Computed values

At the ωB97M-V/C-PCM//B3LYP-D4 with no outer waters and a literature proton hydration energy level, the reaction [TaO(OH)₃(H₂O)₂] + H₂NSO₃⁻ + H⁺ ⇌ [Ta(H₂NSO₃)(OH)₄(H₂O)] + H₂O in aqueous solution (ligand, in any protonation state: sulfamate) (remark: not checked against measurements, and ωB97M-V/SMD's mean absolute error on binding constants is 8.1 log units) shows a logarithm of the equilibrium constant (log_10 K) at 25 °C of 5.8.
At the r2SCAN-D4/SMD//B3LYP-D4 with no outer waters level, the aqueous equilibrium [Hf(OH)4(H2O)2] + C3H7NO2 ⇌ [Hf(C3H6NO2)(OH)3(H2O)] + 2 H2O (ligand, in any protonation state: β-alaninate) (remark: not checked against measurements, and ωB97M-V/SMD's mean absolute error on binding constants is 8.1 log units) shows a logarithm of the equilibrium constant (log_10 K) at 25 °C of 3.7.
According to LC-ωPBE-D3(BJ)/SMD//B3LYP-D4 with no outer waters and a literature proton hydration energy, the reaction [Zr(OH)₄(H₂O)₂] + H₂PO₂⁻ + H⁺ ⇌ [Zr(H₂PO₂)(OH)₃(H₂O)₂] + H₂O in aqueous solution (ligand, in any protonation state: hypophosphite) (remark: not checked against measurements, and ωB97M-V/SMD's mean absolute error on binding constants is 8.1 log units) has a logarithm of the equilibrium constant (log_10 K) at 25 °C of 15.0.
At the r2SCAN-D4/SMD//B3LYP-D4 with 12 explicit outer waters level, the aqueous equilibrium [TeO(OH)5]⁻ + C6H6O2 ⇌ [TeO(C6H4O2)(OH)3]⁻ + 2 H2O (ligand, in any protonation state: catecholate) (remark: not checked against measurements, and ωB97M-V/SMD's mean absolute error on binding constants is 1.8 log units) shows a logarithm of the equilibrium constant (log_10 K) at 25 °C of 4.0.
According to r2SCAN-D4/SMD//B3LYP-D4 with 12 explicit outer waters, the aqueous conversion of [Ti(OH)₄(H₂O)₂] and C₉H₇NO into [Ti(C₉H₆NO)(OH)₃(H₂O)] with elimination of 2 H₂O (ligand, in any protonation state: 8-hydroxyquinolinate) (remark: not checked against measurements, and ωB97M-V/SMD's mean absolute error on binding constants is 1.8 log units) has a logarithm of the equilibrium constant (log_10 K) at 25 °C of 12.4.
According to r2SCAN-D4/SMD//B3LYP-D4 with no outer waters, the aqueous-phase conversion of [MoO₃(C₂H₄NO₂)(H₂O)]⁻ to [MoO₃(C₂H₄NO₂)(C₂H₅NO₂)]⁻ by C₂H₅NO₂ with release of H₂O (ligand, in any protonation state: glycinate) (remark: not checked against measurements, and ωB97M-V/SMD's mean absolute error on binding constants is 8.1 log units) has a logarithm of the equilibrium constant (log_10 K) at 25 °C of 1.4.
At the DLPNO-CCSD(T)/CBS//B3LYP-D4 plus ωB97M-V/SMD solvation with no outer waters level, [Hf(OH)₄(H₂O)₂](aq) + C₂H₅NO₂(aq) = [Hf(C₂H₅NO₂)(OH)₄(H₂O)](aq) + H₂O (ligand, in any protonation state: glycinate) (remark: not checked against measurements, and ωB97M-V/SMD's mean absolute error on binding constants is 8.1 log units) shows a logarithm of the equilibrium constant (log_10 K) at 25 °C of 3.5.
At the DLPNO-CCSD(T)/CBS//B3LYP-D4 plus ωB97M-V/SMD solvation with no outer waters level, the association equilibrium [MoO₂(PO₄)(OH)(H₂O)]²⁻ + H₃PO₄ ⇄ [MoO₂(HPO₄)(H₂PO₄)(OH)(H₂O)]²⁻ in aqueous medium (ligand, in any protonation state: phosphate) (remark: not checked against measurements, and ωB97M-V/SMD's mean absolute error on binding constants is 8.1 log units) shows a logarithm of the equilibrium constant (log_10 K) at 25 °C of 7.2.
According to LC-ωPBE-D3(BJ)/SMD//B3LYP-D4 with no outer waters, [SiO(C₆H₄O₂)(OH)₂]²⁻ + C₆H₆O₂ ⇌ [Si(C₆H₄O₂)₂(OH)₂]²⁻ + H₂O in water (ligand, in any protonation state: catecholate) (remark: not checked against measurements, and ωB97M-V/SMD's mean absolute error on binding constants is 8.1 log units) has a logarithm of the equilibrium constant (log_10 K) at 25 °C of 11.6.
At the r2SCAN-D4/SMD//B3LYP-D4 with 12 explicit outer waters level, the aqueous equilibrium [WO3(OH)]⁻ + H3PO4 + H2O ⇌ [WO2(HPO4)(OH)(H2O)2]⁻ (ligand, in any protonation state: phosphate) (remark: not checked against measurements, and ωB97M-V/SMD's mean absolute error on binding constants is 1.8 log units) shows a logarithm of the equilibrium constant (log_10 K) at 25 °C of 4.7.
At the ωB97M-V/SMD//B3LYP-D4 with no outer waters level, the aqueous-phase conversion of [B(OH)₄]⁻ to [B(H₃SiO₄)(OH)₃]⁻ by H₄SiO₄ with release of H₂O (ligand, in any protonation state: silicate) (remark: not checked against measurements, and ωB97M-V/SMD's mean absolute error on binding constants is 8.1 log units) shows a logarithm of the equilibrium constant (log_10 K) at 25 °C of 2.1 and a standard molar Gibbs energy of reaction at 25 °C of -12.1 kJ/mol.
At the DLPNO-CCSD(T)/CBS//B3LYP-D4 plus ωB97M-V/SMD solvation with no outer waters level, the aqueous conversion of [Ti(OH)₄(H₂O)₂] and C₂H₂O₄ into [Ti(C₂O₄)(OH)₂(H₂O)₂] with elimination of 2 H₂O (ligand, in any protonation state: oxalate) (remark: not checked against measurements, and ωB97M-V/SMD's mean absolute error on binding constants is 8.1 log units) shows a logarithm of the equilibrium constant (log_10 K) at 25 °C of 15.8.
According to ωB97M-V/SMD//B3LYP-D4 with 12 explicit outer waters, the aqueous conversion of [Zr(C₃H₂O₄)(OH)₂(H₂O)₄] and C₃H₄O₄ into [Zr(C₃H₂O₄)₂(H₂O)₄] with elimination of 2 H₂O (ligand, in any protonation state: malonate) (remark: not checked against measurements, and ωB97M-V/SMD's mean absolute error on binding constants is 1.8 log units) has a logarithm of the equilibrium constant (log_10 K) at 25 °C of 8.1 and a standard molar Gibbs energy of reaction at 25 °C of -46.1 kJ/mol.
At the ωB97M-V/C-PCM//B3LYP-D4 with no outer waters level, the aqueous equilibrium [Si(OH)4] + HF ⇌ [SiF(OH)3] + H2O (remark: not checked against measurements, and ωB97M-V/SMD's mean absolute error on binding constants is 8.1 log units) shows a logarithm of the equilibrium constant (log_10 K) at 25 °C of 6.2.
According to ωB97M-V/C-PCM//B3LYP-D4 with no outer waters, the aqueous equilibrium [MoO2(H2PO4)(OH)(H2O)2] + H3PO4 ⇌ [MoO2(H2PO4)2(H2O)2] + H2O (ligand, in any protonation state: phosphate) (remark: not checked against measurements, and ωB97M-V/SMD's mean absolute error on binding constants is 8.1 log units) has a logarithm of the equilibrium constant (log_10 K) at 25 °C of 0.6.
According to r2SCAN-D4/SMD//B3LYP-D4 with no outer waters, the aqueous-phase conversion of [Ge(OH)₅]⁻ to [Ge(C₂H₄NO₂)(OH)₄]⁻ by C₂H₅NO₂ with release of H₂O (ligand, in any protonation state: glycinate) (remark: not checked against measurements, and ωB97M-V/SMD's mean absolute error on binding constants is 8.1 log units) has a logarithm of the equilibrium constant (log_10 K) at 25 °C of 3.4.
At the ωB97M-V/SMD//B3LYP-D4 with 12 explicit outer waters plus a DLPNO-CCSD(T) correction found without them level, the association equilibrium [WO₃(O₂)]²⁻ + H₂O₂ ⇄ [WO(O₂)₂(OH)₂]²⁻ in aqueous medium (ligand, in any protonation state: peroxide) (remark: not checked against measurements, and ωB97M-V/SMD's mean absolute error on binding constants is 1.8 log units) shows a logarithm of the equilibrium constant (log_10 K) at 25 °C of 2.8.
At the ωB97M-V/SMD//B3LYP-D4 with 12 explicit outer waters level, the aqueous-phase conversion of [TeOF₃(OH)₂]⁻ to [TeOF₄(OH)]⁻ by HF with release of H₂O (remark: not checked against measurements, and ωB97M-V/SMD's mean absolute error on binding constants is 1.8 log units) shows a logarithm of the equilibrium constant (log_10 K) at 25 °C of -1.3 and a standard molar Gibbs energy of reaction at 25 °C of 7.3 kJ/mol.
At the PBE0-D3(BJ)/SMD//B3LYP-D4 with 12 explicit outer waters level, the aqueous equilibrium [TiO2Cl(OH)]²⁻ + Cl⁻ + H2O + H⁺ ⇌ [TiOCl2(OH)2(H2O)]²⁻ (remark: not checked against measurements, and ωB97M-V/SMD's mean absolute error on binding constants is 1.8 log units; a species often fell apart among outer waters) shows a logarithm of the equilibrium constant (log_10 K) at 25 °C of 2.8.
According to PBE0-D3(BJ)/SMD//B3LYP-D4 with no outer waters, the aqueous equilibrium [NbO(OH)4(H2O)]⁻ + C3H4O4 ⇌ [NbO(C3H2O4)(OH)2(H2O)]⁻ + 2 H2O (ligand, in any protonation state: malonate) (remark: not checked against measurements, and ωB97M-V/SMD's mean absolute error on binding constants is 8.1 log units) has a logarithm of the equilibrium constant (log_10 K) at 25 °C of 13.7.
According to ωB97M-V/SMD//B3LYP-D4 with no outer waters, [Mo(OH)₄(H₂O)₂](aq) + HF(aq) = [MoF(OH)₃(H₂O)₂](aq) + H₂O (remark: not checked against measurements, and ωB97M-V/SMD's mean absolute error on binding constants is 8.1 log units) has a logarithm of the equilibrium constant (log_10 K) at 25 °C of 8.6 and a standard molar Gibbs energy of reaction at 25 °C of -49.3 kJ/mol.
At the PBE0-D3(BJ)/SMD//B3LYP-D4 with 12 explicit outer waters level, the aqueous equilibrium [Sb(OH)3] + NO3⁻ + H⁺ ⇌ [Sb(NO3)(OH)2(H2O)] (ligand, in any protonation state: nitrate) (remark: not checked against measurements, and ωB97M-V/SMD's mean absolute error on binding constants is 1.8 log units) shows a logarithm of the equilibrium constant (log_10 K) at 25 °C of -2.1.
At the PBE0-D3(BJ)/SMD//B3LYP-D4 with no outer waters level, the aqueous-phase conversion of [MoO₂(HPO₄)(OH)(H₂O)₂]⁻ to [MoO₂(H₂PO₄)₂(OH)(H₂O)]⁻ by H₃PO₄ with release of H₂O (ligand, in any protonation state: phosphate) (remark: not checked against measurements, and ωB97M-V/SMD's mean absolute error on binding constants is 8.1 log units) shows a logarithm of the equilibrium constant (log_10 K) at 25 °C of 5.4.
At the LC-ωPBE-D3(BJ)/SMD//B3LYP-D4 with no outer waters level, the aqueous-phase conversion of [MoF₆(OH)]⁻ to [MoF₇]⁻ by HF with release of H₂O (remark: not checked against measurements, and ωB97M-V/SMD's mean absolute error on binding constants is 8.1 log units) shows a logarithm of the equilibrium constant (log_10 K) at 25 °C of 1.4.
According to r2SCAN-D4/SMD//B3LYP-D4 with 12 explicit outer waters, [MoO₂(OH)₂(H₂O)](aq) + C₂H₄O₃(aq) = [MoO₂(C₂H₃O₃)(OH)(H₂O)](aq) + H₂O (ligand, in any protonation state: glycolate) (remark: not checked against measurements, and ωB97M-V/SMD's mean absolute error on binding constants is 1.8 log units) has a logarithm of the equilibrium constant (log_10 K) at 25 °C of 6.5.
At the ωB97M-V/C-PCM//B3LYP-D4 with no outer waters level, the aqueous equilibrium [TiO(H2O)5]²⁺ + H3PO4 ⇌ [TiO(H3PO4)(H2O)4]²⁺ + H2O (ligand, in any protonation state: phosphate) (remark: not checked against measurements, and ωB97M-V/SMD's mean absolute error on binding constants is 8.1 log units) shows a logarithm of the equilibrium constant (log_10 K) at 25 °C of -0.3.
At the DLPNO-CCSD(T)/CBS//B3LYP-D4 plus ωB97M-V/SMD solvation with no outer waters and a literature proton hydration energy level, the aqueous equilibrium [ReO3(OH)(H2O)] + Cl⁻ + H⁺ ⇌ [ReO3Cl(H2O)2] (remark: not checked against measurements, and ωB97M-V/SMD's mean absolute error on binding constants is 8.1 log units) shows a logarithm of the equilibrium constant (log_10 K) at 25 °C of 3.6.
According to LC-ωPBE-D3(BJ)/SMD//B3LYP-D4 with no outer waters, the aqueous equilibrium [TaO(OH)4(H2O)]⁻ + C4H6O6 ⇌ [Ta(C4H3O6)(OH)3]⁻ + 3 H2O (ligand, in any protonation state: L-tartrate) (remark: not checked against measurements, and ωB97M-V/SMD's mean absolute error on binding constants is 8.1 log units) has a logarithm of the equilibrium constant (log_10 K) at 25 °C of 20.1.
At the ωB97M-V/SMD//B3LYP-D4 with no outer waters and a literature proton hydration energy level, the aqueous equilibrium [Zr(OH)2(H2O)6]²⁺ + Cl⁻ + H⁺ ⇌ [ZrCl(OH)(H2O)6]²⁺ + H2O (remark: not checked against measurements, and ωB97M-V/SMD's mean absolute error on binding constants is 8.1 log units) shows a logarithm of the equilibrium constant (log_10 K) at 25 °C of 4.4 and a standard molar Gibbs energy of reaction at 25 °C of -25.2 kJ/mol.
According to ωB97M-V/SMD//B3LYP-D4 with 12 explicit outer waters, the aqueous conversion of [NbO(OH)₃(H₂O)₂] and C₅H₈O₂ into [NbO(C₅H₇O₂)(OH)₂(H₂O)] with elimination of 2 H₂O (ligand, in any protonation state: acetylacetonate) (remark: not checked against measurements, and ωB97M-V/SMD's mean absolute error on binding constants is 1.8 log units) has a logarithm of the equilibrium constant (log_10 K) at 25 °C of 6.4 and a standard molar Gibbs energy of reaction at 25 °C of -36.5 kJ/mol.
At the r2SCAN-D4/SMD//B3LYP-D4 with 12 explicit outer waters level, [As(OH)₃](aq) + C₂H₅NO₂(aq) = [As(C₂H₄NO₂)(OH)₂](aq) + H₂O (ligand, in any protonation state: glycinate) (remark: not checked against measurements, and ωB97M-V/SMD's mean absolute error on binding constants is 1.8 log units; a structure keeps a stray imaginary mode) shows a logarithm of the equilibrium constant (log_10 K) at 25 °C of -5.9.
According to ωB97M-V/SMD//B3LYP-D4 with no outer waters, the aqueous conversion of [Ti(OH)₄(H₂O)₂] and C₂H₄O₂ into [Ti(C₂H₃O₂)(OH)₃(H₂O)] with elimination of 2 H₂O (ligand, in any protonation state: acetate) (remark: not checked against measurements, and ωB97M-V/SMD's mean absolute error on binding constants is 8.1 log units) has a logarithm of the equilibrium constant (log_10 K) at 25 °C of 6.1 and a standard molar Gibbs energy of reaction at 25 °C of -35.0 kJ/mol.